DFT results

Al2Ti in Cmmm, Al-Ti divacancy, with the a axis shorter than b by DFT (r2SCAN) (remark: not checked against measurements; a lower path may exist; uses lower magnetic states in which it wasn't relaxed) → migration volume along b 2.9 Å^3, Vineyard attempt frequency along b 13 THz, magnitude of the imaginary frequency at the saddle point along b 3.2 THz
orthorhombic RhSi in Pnma, orthorhombic, Si vacancy (VSi) by DFT (r2SCAN) (remark: not checked against measurements) → migration volume along b 2.0 Å^3, Vineyard attempt frequency along b 4.8 THz, magnitude of the imaginary frequency at the saddle point along b 5.0 THz
hexagonal Al3Y in P6_3/mmc, hexagonal, Al self-interstitial (Al_i) by DFT (r2SCAN) (remark: not checked against measurements) → migration volume in the basal plane -5.0 Å^3, ν* (Vineyard), ⊥ c 7.9 THz, unstable-mode frequency (magnitude) at the saddle point for a jump in the ab plane 1.7 THz
Cu3Al in Pmmn, interstitial Cu, with the a axis shorter than b by DFT (r2SCAN) (remark: not checked against measurements) → migration volume ΔVm (∥ a) 0.1 Å^3, effective attempt frequency ν* from the Vineyard formula, a direction 1.4 THz, magnitude of the imaginary frequency at the saddle point for migration along a 1.1 THz